Simulation summary

HSE06-D3(BJ)//r2SCAN+rVV10 run on hydroxylated α-cristobalite SiO2(101) (4.9 OH/nm², single silanols), etch step (*O)SiF2(CH3) + H2O(g) → *OH + SiF2(CH3)(OH)(g) (H2O breaking the last Si-O back bond), 1.63 nm² supercell finished: position of the slab's lowest empty electronic level after the step and loss of any gaseous product (vacuum level set to zero) = -1.45 eV